Calculated properties

anatase TiO2 with 2 In for Ti and 2 Sb for Ti in 8 formula units, lowest arrangement found, stress-free, space group P2221 by r2SCAN+rVV10 (remark: not checked against measurements) -> ECoN(Ti) 5.8, maximum titanium offset with respect to its site in the ideal structure 0.05 Å, average bond length at the Sb sites 1.983 Å, minimum bond length around Sb 1.978 Å, ECoN(Sb) 6, maximum antimony offset with respect to its site in the ideal structure 0.01 Å
cubic Pt in Fm-3m, no. 225, interstitial boron (B_i) diffusion, p(B2H6) = p(H2) = 1 bar, assuming a dilute solution and no compound formation by PBEsol + harmonic transition-state theory on rescaled r2SCAN geometries and vibrations (remark: the same calculation in r2SCAN missed its lab check on diffusivities; run without spin, though r2SCAN would give the crystal moments; beyond the dilute limit, so only a formal value) -> base-10 logarithm of the permeability in atoms per meter per second at 100 °C 14.2, base-10 logarithm of the permeability in atoms per meter per second at 400 °C 20.2, base-10 logarithm of the permeability in atoms per meter per second at 800 °C 23.2
gas-phase reaction Sb(NEtMe)3 → SbH(NEtMe)2 + MeN=CHMe by ωB97M-V//PBE0-D3(BJ) (remark: not checked against measurements) -> heat of reaction at 298 K (ΔH, negative if exothermic) 88.9 kJ/mol, ΔG_rxn at 298 K and 1 bar 33 kJ/mol, ΔG_rxn at 500 K and 1 bar -7 kJ/mol, ΔG_rxn at 700 K and 1 bar -47 kJ/mol
gaseous BH3(thf), name: trihydrido(tetrahydrofuran)boron by binary-encounter-Bethe (BEB) theory on Hartree-Fock orbitals with an ωB97M-V threshold (remark: not checked against measurements) -> peak value of the total electron ionisation cross-section Q_ion 14.0 Å², electron ionization (EI) cross-section peak energy 78 eV
gas-phase reaction Fe(chd)(CO)3 → Fe(CO)3 + chd, chd: 1,3-cyclohexadiene by r2SCAN-D4//PBE0-D3(BJ) (remark: not checked against measurements) -> bond dissociation enthalpy at 298 K 265.9 kJ/mol
low-density amorphous InGaZnO4 (5.53 g/cm³), Zn atom (bonded to 5 O; to 4 O without the defect; 3.52 Å from the defect) at interstitial H (charge +1; as a hydroxyl; nearest metals Zn at 2.5 Å, Ga at 2.5 Å, Zn at 2.5 Å, Ga at 2.7 Å and Zn at 3.0 Å) by r2SCAN (remark: not checked against measurements; a learned potential made the glass; without the cell's charged background, about 0.2 eV higher per unit of positive charge; with the core hole its sign may differ) -> initial-state zinc 1s core-electron binding energy minus its mean value in the film without defects 0.01 eV, defect-induced initial-state shift in the Zn 1s binding energy of the same atom 0.18 eV
α-Al2O3 in R-3c, N on O's site next to a vacancy of Al, in its lowest form at each charge by HSE06 (remark: the supercell may bias an open shell's anisotropy; its two charges lie on unlike sites or axes; not checked against measurements) -> Fermi level above E_V at which the stable charge state changes between -1 and -3, for a hydrostatic volume change of -1.5% 3.073 eV, Fermi level above E_V at which the stable charge state changes between -1 and -3, for a hydrostatic volume change of +1.5% 2.958 eV, (-1/-3) charge transition level above the VBM at -2% biaxial strain in the (001) plane 3.005 eV, (-1/-3) charge transition level above the VBM at +2% biaxial strain in the (001) plane 2.824 eV, CTL (-1/-3) from the valence band edge at -1% strain, [100] uniaxial loading, most favourable orientation 3.035 eV, CTL (-1/-3) from the valence band edge at +1% strain, [100] uniaxial loading, most favourable orientation 2.994 eV
rhombohedral BaTiO3, F_i by HSE06 (remark: a lower state may be missing; the host's gap is unsure; this method missed its lab check) -> charge-state transition level (+/−) referenced to the VBM 2.81 eV, charge-state transition level (+/−) under the CBM 1.48 eV
isolated neutral Xe–Lu diatomic system, lowest state identified, atoms colliding head-on, vs. initial relative kinetic energy by scalar-relativistic LDA (remark: not checked against measurements) -> distance of closest approach r_0 at E = 1 eV 2.519 Å, distance of closest approach r_0 at E = 3 eV 2.246 Å, distance of closest approach r_0 at E = 10 eV 1.918 Å, distance of closest approach r_0 at E = 30 eV 1.607 Å, distance of closest approach r_0 at E = 100 eV 1.274 Å, distance of closest approach r_0 at E = 300 eV 0.997 Å
aqueous species TeO2F4²⁻, octahedrally coordinated, singlet spin state by B3LYP-D4/C-PCM with no outer waters -> highest harmonic vibrational frequency 760 cm^-1
hexagonal Ru in P63/mmc, no. 194, V_Ru–V_Ru divacancy by PBEsol + transition-state theory with r2SCAN vibrations (remark: the same calculation in r2SCAN missed its lab check on diffusion in compounds, but not in pure metals) -> log10 of the defect diffusivity in the basal plane in cm²/s at 300 °C -14.5
SiCl4(s), hypothetical P21/c molecular crystal with 4 formula units in the primitive cell, packing taken from the Ge analog by rev-vdW-DF2 -> average silicon–chlorine bond length 2.035 Å, minimum intermolecular Cl–Si distance 4.01 Å, shortest intermolecular Cl···Cl distance 3.67 Å